Formula; System; Functional; Remark; Result
gas-phase reaction cyclo[CH(SiH3)CHCHCHCH] → Cp + SiH3; -; a collision-limit estimate on ωB97M-V//PBE0-D3(BJ) with Lindemann falloff; not checked against measurements; log10(k_max / s⁻¹) at 300 °C in 100 Pa N2, with k_max an upper bound on the rate constant -8.4
amorphous InGaZnO4 (cooled at 270 K/ps); O atom (bonded to 1 In, 1 Ga and 1 Zn at 1.86 to 2.06 Å), defect-free, quenched sample 7; LAK on r2SCAN geometries; "such values missed their lab check; a learned potential made the glass"; ¹⁷O quadrupolar coupling constant C_Q 3.21 MHz